| compound | space group | system | method | remark | result |
|---|---|---|---|---|---|
| SiC | F-43m, No. 216 | interstitial N at the Si core of the Lomer edge dislocation, Burgers vector 1/2⟨110⟩, line along ⟨110⟩, glide plane (001), core structure: 5/7 ring, one defect per 12.3 Å of line | r2SCAN | the crystal between the cell's cores is strongly sheared | N nearest-neighbour distance at the dislocation core (q = 0) 1.37 Å; q_Löwdin(N) at the dislocation core, defect charge q = 0 -0.51 e; m_Hirshfeld(N) at the dislocation core, q = 0 0.49 Bohr magnetons; lowest-energy site to core center distance (q = 0) 0.7 Å; excess Voronoi volume, in the undecorated dislocation core, of the lowest-energy site for defect charge 0 13.8 % |
| VN(001)/P4mm-BaTiO3(001)/VN(001) capacitor under short-circuit boundary conditions | - | 16 cation planes thick, ending in TiO2 below and BaO above, rock-salt VN strained to fit the film, abrupt single-domain model, polarized toward the top interface, at the interface that the polarization points away from | r²SCAN+rVV10 | not checked against measurements | 2D density of Ti(film)···V(electrode) close contacts 25.4 per nm²; minimum Ti(film)–V(electrode) interatomic distance d_min 2.94 Å; mean separation of film Ti and electrode V atoms in contact across the interface 2.94 Å |